Simulation summary

Formula  Case  Theory  Remark  Mean energy of the Sn p level in the conduction band (above the valence band edge) [eV]  Bottom of the Sn p level in the conduction band (above the valence band edge) [eV]  Top of the Sn p level in the conduction band (above the valence band edge) [eV]  Filling of the Sn p level in the conduction band [%]  Share on Sn of the Sn p level in the conduction band [%]
heavily tin-doped ZnO (P63mc, 6.25% of the zinc replaced, 2.6×10²¹ dopant atoms/cm³)  periodic array of neutral dopants, at the undoped r2SCAN lattice, no spin-orbit coupling  HSE06 on r2SCAN geometries  not checked against measurements  5.84  5.72  5.89  0.0  38